Simulation summary

When titanite-type CaAlSiO$_4$F is calculated with r²SCAN+U, scaled to measurement, the r²SCAN+U emission energy E$_{em}$ of Mn²⁺ is 1.97 eV.

We ran r2SCAN meta-GGA on the (112) face of Pb$_{15}$RhS$_{32}$ in I4, No. 79 and found that its surface energy γ is 0.3 J/m2.

We ran r²SCAN+D4 on Ta$_3$MoS$_6$ in P6$_3$22, No. 182 and found that its bulk modulus B$_0$ is 120 GPa.

We ran DD-RSH-CAM with spin-orbit coupling on Sr$_2$Ag$_2$SeSF$_2$ in P4/nmm, No. 129 and found that its theoretical band gap is 2.6 eV.

We ran r2SCAN meta-GGA on TaVSiO$_7$ in P2$_1$3, No. 198 and found that its D$_{calc}$ is 3.95 g/cc, its formation energy with respect to competing phases is 10 meV atom⁻¹ and its cohesive energy is 6.60 eV per atom.

We ran r²SCAN+rVV10 on PbAlVO$_5$ in P3$_1$, No. 144 and found that its weighted surface energy of the Wulff shape is 0.63 J/m2 and its Wulff shape flatness is 1.

We ran r2SCAN meta-GGA on TlBa2F7 in P212121 and found that its net magnetization is 0.0 μ_B/atom.

When Y$_7$Sc$_4$BN$_{12}$ in P3m1, No. 156 is calculated with a learned potential, on a structure that the potential relaxed and DFT didn't, the equilibrium volume V$_0$ from ML force field relaxation only (no DFT relaxation) is 13.19 Å^3/atom, the E$_f$ (MLIP energy and geometry, not DFT-relaxed) is -1.726 eV per atom and the machine-learned force field energy above the hull of competing phases (MLFF-optimised geometry, not optimised by DFT) is 221 meV atom⁻¹.

When MnF2 in P-3m1 is calculated with r²SCAN+rVV10, the enthalpy of formation is -2.8 eV per atom. When MnF2 (P42/mnm) is measured, the formation enthalpy is -189 kcal/mol (single crystal, 298 K).

When the (10$\bar{1}$) face of NdYB$_2$N$_4$ in C2, No. 5 is calculated with r2SCAN meta-GGA, the surface energy γ is 1.4 J/m2.

We ran r2SCAN meta-GGA on SrCa$_4$O$_4$(O$_2$) in I4/mmm, No. 139 and found that its average volume per atom is 14 Å^3/atom.

We ran r²SCAN+rVV10 on HgZn4BeTe6 in P-421m and found that its enthalpy of formation is -0.5 eV per atom.

We ran r2SCAN meta-GGA on the (20$\bar{2}$3) face of moissanite-6H (silicon carbide) (remark: may be polar) and found that its surface energy γ is 3.6 J/m2. When SiC (hexagonal, P63mc) is measured, the mean surface energy is 3 J/m².

We ran DFT (PBEsol) on RbAlTh2Ti2O10 in P21/c and found that its bulk modulus B$_0$ is 89 GPa.

When Cs$_2$Rb$_3$Na$_2$Ag$_8$V$_5$O$_{20}$ in I$\bar{4}$2m, No. 121 is calculated with r²SCAN+rVV10, the m*$_{DOS}$,e is 1.67 mₑ, the hole density-of-states effective mass is 2.92 mₑ, the closest approach in energy of the next band to the lowest conduction band in the vicinity of the CBM is 0.00 eV, the lightest principal electron mass is 1.09 mₑ, the largest principal value of the conduction-band effective mass tensor is 9.04 mₑ and the splitting between the spin-up and spin-down conduction band minima is 0.00 eV.

We ran r2SCAN meta-GGA on the (101) face of ScInTiO$_5$ in Pnma, No. 62 and found that its ionization potential is 6.5 eV.

When Mg$_6$B$_{14}$O$_{25}$(PO$_4$)Cl in F23, No. 196 is calculated with r2SCAN meta-GGA, the formation energy with respect to competing phases is 30 meV atom⁻¹.

When BeSiP$_2$ in P$\bar{4}$m2, No. 115 is calculated with r2SCAN meta-GGA, the bulk modulus B$_0$ is 102 GPa.

We ran r2SCAN meta-GGA on Ta4GeC3 in R-3m and found that its enthalpy of formation is -0.6 eV per atom.

When ScFe$_4$Si$_2$ in Pnnm, No. 58 is calculated with r2SCAN meta-GGA, the enthalpy of formation is -0.4 eV per atom.

When the (0001) face of Mg$_2$CuZn$_3$ in R$\bar{3}$m, No. 166 is calculated with r2SCAN meta-GGA, the surface energy γ is 1.3 J/m2.

We ran r²SCAN+D4 on zirconium tritelluride in P2$_1$/m, No. 11 and found that its bulk modulus B$_0$ is 29 GPa.

When KIr(SO$_4$)$_2$ in C2/m, No. 12 is calculated with HSE06 hybrid DFT, the average volume per atom is 14 Å^3/atom.

We ran HSE06 hybrid DFT on GaTiF$_7$ in P3$_1$21, No. 152 and found that its theoretical band gap is 6.7 eV.